First-principles data

A 2D form of GeBiInTe₄ (+1% in-plane biaxial strain) was studied in PBE0 (remark: doubtful), where its electron affinity equals 4.21 eV.